Crystal, Symmetry, Method, Remark, Energy of formation [eV/atom], measured
CaC2, I4/mmm, PBEsol, -, 0.07, formation enthalpy -62.7 kJ/mol (298 K)
Co6GeSi5, Pmm2, PBEsol, -, -0.45, -
LaAgCoGe2, I-4m2, PET-OMat-S (machine-learned potential), -, -0.41, -
CoPtGeSi, Pm, AM05, doubtful: it includes the strain energy of another functional's geometry, -0.52, -
KCoO2, I-42d, PBE, -, -1.24, -
SbBPAs, R3m, PBEsol, -, -0.01, -
CoNi3Si8, Cmmm, PBEsol, -, -0.51, -
BaCu2As2, I4/mmm, SevenNet-l3i5 (machine-learned potential), -, -0.52, -
ZnCd3Te4, P-43m, r²SCAN+rVV10, -, -0.51, -
Gd3Pt2Al2, Pbcm, PBE+U, -, -0.91, -
VWCN, Pmm2, PBE, -, -0.52, -
ScHfMn4, F-43m, PBEsol, -, -0.24, -
ScFe4Ag2In2, P6_3/mmc, PBE, -, 0.21, -
ScGaAl2O6, R3, rSCAN, doubtful: it includes the strain energy of another functional's geometry, -3.08, -
CsSr2V3O10, P4/mmm, PBE+U, -, -2.66, -
Co2Cu, P4/mmm, revPBE, doubtful: it includes the strain energy of another functional's geometry, 0.76, -
Y2Al3B3N8, Pm, PET-OMat-S+D3(BJ) (machine-learned potential), -, -1.04, -
SrCaSn2O6, I-42m, LAK, doubtful: it includes the strain energy of another functional's geometry, -2.55, -
Y3Sc2GaN6, P3m1, PBE, doubtful: it includes the strain energy of another functional's geometry, -1.48, -
LiCuFBr, R3m, r2SCAN, doubtful: it includes the strain energy of another functional's geometry, -1.53, -
Pt2GeSi, Pmc21, WC, doubtful: it includes the strain energy of another functional's geometry, -0.58, -
HfPtSe2Te2, P2/m, MACE-MPA-0 (machine-learned potential), -, -0.62, -
KZnBi, P4/nmm, SevenNet-0 (machine-learned potential), -, -0.30, -
CaLa2Ti, P-3m1, optB88-vdW, -, 0.30, -